Computed values

Within DFT (r2SCAN), a Zn atom (bonded to 4 O; 3.40 Å from the defect) at an O vacancy holding one H (charge +1; as H on metal; the missing O was bonded to 2 In and 1 Zn; nearest metals Zn at 2.1 Å, In at 2.1 Å, In at 2.1 Å, Ga at 3.0 Å and Zn at 3.5 Å) in amorphous InGaZnO4 (cooled at 3 K/ps) (remark: such values missed their lab check; a learned potential made the glass) is found to have a quadrupole coupling C_Q of ⁶⁷Zn of -26.0 MHz and a field-gradient asymmetry η of 0.77.